Calculated properties

With r2SCAN, we obtain for the Al–Al complex (Al_Hf–Al_Hf) in baddeleyite-type hafnium(IV) oxide (total magnetic moment 1 μB for q = +1 and 0 μB for q = 0) (remark: the same atoms are lower as another defect; the host also self-traps holes; such energies were too low in their lab check) a vertical photoionization energy (hole release from charge +1) of 1.38 eV.